{"formula": "bare Ru(0001)", "case": "reaction Hf(OtBu)4 → C16H35HfO4* + H* (by C-H scission; Hf(OtBu)4 = tetrakis(tert-butoxo)hafnium) at a full inhibitor layer of trimethoxy(propyl)silane (bound by Si(nPr)(OMe)3 → SiC6H15O3* + ½ H2; 1.9 per nm²), 1.57 nm² cell, gas at 10 Pa", "xc": "transition-state theory on optB88-vdW//r2SCAN+rVV10", "remark": "not checked against measurements; an unconfirmed saddle; assumes that the H is carried off; the inhibitors move aside, over an unknown barrier; with estimated vibrations", "log10 of the net turnover frequency in s⁻¹ at 150 °C, neglecting competing reactions": -6.7, "log10 of the net turnover frequency in s⁻¹ at 250 °C, neglecting competing reactions": -6.5, "log10 of the net turnover frequency in s⁻¹ at 350 °C, neglecting competing reactions": -6.3}
{"formula": "a-Al2O3 with an OH site density of 7.2 sites/nm²", "case": "reaction Mo(CO)6 → Mo(CO)5* + CO at a full inhibitor layer of 1,2,4-triazole (bound by triazole + OH* → C2H2N3* + H2O; 2.7 per nm²), less one molecule per cell,, 1.11 nm² supercell, gas pressure 10 Pa", "xc": "transition-state theory on HSE06-D3(BJ)//r2SCAN+rVV10", "remark": "not checked against measurements; one patch of a glass that a learned potential made; the slab has a lower form; with estimated vibrations", "log10 of the net turnover frequency in s⁻¹ at 150 °C, neglecting competing reactions": -8.6, "log10 of the net turnover frequency in s⁻¹ at 250 °C, neglecting competing reactions": -7.0, "log10 of the net turnover frequency in s⁻¹ at 350 °C, neglecting competing reactions": -5.9}
{"formula": "a-SiO2 with an OH site density of 4.1 sites/nm²", "case": "reaction O-H* + Hf(MeCp)2Me(OMe) → O-Hf(MeCp)2Me* + MeOH (Hf(MeCp)2Me(OMe) = methoxo(methyl)bis(methylcyclopentadienyl)hafnium) at a full inhibitor layer of trimethoxy(propyl)silane (bound by Si(nPr)(OMe)3 + H* → SiC5H13O2* + CH4O; 2.8 per nm²), less one molecule per cell,, 1.45 nm² supercell, gas pressure 10 Pa", "xc": "transition-state theory on rev-vdW-DF2//r2SCAN+rVV10", "remark": "not checked against measurements; a spectator ligand has slipped on or left its metal; one patch of a glass that a learned potential made; the slab has a lower form; with estimated vibrations", "log10 of the net turnover frequency in s⁻¹ at 150 °C, neglecting competing reactions": -7.5, "log10 of the net turnover frequency in s⁻¹ at 250 °C, neglecting competing reactions": -7.0, "log10 of the net turnover frequency in s⁻¹ at 350 °C, neglecting competing reactions": -6.6}
{"formula": "amorphous Si3N4 with 4.3 NH2 and 4.3 NH per nm²", "case": "reaction [C5H9O2]* + Ru(EtCp)2 → EtCp* + [C5H9O2]Ru(EtCp) (Ru(EtCp)2 = bis(ethylcyclopentadienyl)ruthenium) at a full inhibitor layer of pivalic acid (bound by tBuCOOH + NH2* → C5H9O2* + NH3; 3.4 per nm²), less one molecule per cell,, 1.16 nm² cell, gas at 10 Pa", "xc": "transition-state theory on rev-vdW-DF2//r2SCAN+rVV10", "remark": "not checked against measurements; from a constrained structure, not a true saddle; its edge-sharing tetrahedra may be unusually reactive; one patch of a glass that a learned potential made; the final products' energy is unknown; the slab has a lower form; with estimated vibrations", "log10 of the net turnover frequency in s⁻¹ at 150 °C, neglecting competing reactions": -67.8, "log10 of the net turnover frequency in s⁻¹ at 250 °C, neglecting competing reactions": -55.2, "log10 of the net turnover frequency in s⁻¹ at 350 °C, neglecting competing reactions": -46.5}
{"formula": "a-HfO2 with an OH site density of 6.7 sites/nm²", "case": "reaction O-H* + Hf(NMe2)4 → O-Hf(NMe2)3* + HNMe2 (Hf(NMe2)4 = tetrakis(dimethylamido)hafnium) at a full inhibitor layer of (dimethylamino)trimethylsilane (bound by SiMe3(NMe2) + H* → SiC3H9* + C2H7N; 2.5 per nm²), 1.19 nm² supercell, gas pressure 10 Pa", "xc": "transition-state theory on ωB97M-V//r2SCAN+rVV10", "remark": "not checked against measurements; a surface atom is drawn up, over an unknown barrier; one patch of a glass that a learned potential made; the top may be a constrained point on the way into the layer; with estimated vibrations", "log10 of the net turnover frequency in s⁻¹ at 150 °C, neglecting competing reactions": -13.2, "log10 of the net turnover frequency in s⁻¹ at 250 °C, neglecting competing reactions": -11.8, "log10 of the net turnover frequency in s⁻¹ at 350 °C, neglecting competing reactions": -10.7}
{"formula": "H-terminated Si(110) (one H per top-layer Si atom)", "case": "reaction Si-H* + SiMe3(NMe2) → Si-NMe2* + SiHMe3 (SiMe3(NMe2) = (dimethylamino)trimethylsilane), 1.25 nm² supercell, gas pressure 10 Pa", "xc": "transition-state theory on rev-vdW-DF2//r2SCAN+rVV10", "remark": "this method missed its lab check on sticking probabilities; with estimated vibrations", "log10 of the net turnover frequency in s⁻¹ at 150 °C, neglecting competing reactions": -25.8, "log10 of the net turnover frequency in s⁻¹ at 250 °C, neglecting competing reactions": -21.3, "log10 of the net turnover frequency in s⁻¹ at 350 °C, neglecting competing reactions": -18.3, "log10 of the net turnover frequency in s⁻¹ at 450 °C, neglecting competing reactions": -16.1}
{"formula": "bare Mo(110)", "case": "reaction C4H10N* → C4H8 + NH2* at a full inhibitor layer of butylamine (bound by BuNH2 → C4H10N* + ½ H2; 5.9 per nm²), 1.54 nm² cell", "xc": "transition-state theory on optB88-vdW//r2SCAN+rVV10", "remark": "r2SCAN+rVV10 missed its lab check on layers' densities and losses; a lower path may exist; the loss may only thin the layer; with estimated vibrations", "log10 of the net turnover frequency in s⁻¹ at 150 °C, neglecting competing reactions": -4.4, "log10 of the net turnover frequency in s⁻¹ at 250 °C, neglecting competing reactions": -0.6, "log10 of the net turnover frequency in s⁻¹ at 350 °C, neglecting competing reactions": 1.8, "log10 of the net turnover frequency in s⁻¹ at 450 °C, neglecting competing reactions": 3.5}
{"formula": "Cu (111), bare", "case": "reaction C4H10N* → C4H9N + H* at a full inhibitor layer of butylamine (bound by BuNH2 → C4H10N* + ½ H2; 6.1 per nm²), 1.48 nm² of surface per supercell", "xc": "transition-state theory on r2SCAN+rVV10", "remark": "this method missed its lab check on layers' densities and losses", "log10 of the net turnover frequency in s⁻¹ at 150 °C, neglecting competing reactions": 1.4, "log10 of the net turnover frequency in s⁻¹ at 250 °C, neglecting competing reactions": 3.7, "log10 of the net turnover frequency in s⁻¹ at 350 °C, neglecting competing reactions": 5.2, "log10 of the net turnover frequency in s⁻¹ at 450 °C, neglecting competing reactions": 6.4}